- Ni2CuTe2S4 (space group #8): r2SCAN+rVV10 (remark: doubtful: it includes the strain energy of another functional's geometry) energy of mixing from Ni2CuTe6 and Ni2CuS6 in the C2/m structure 38.11 meV/atom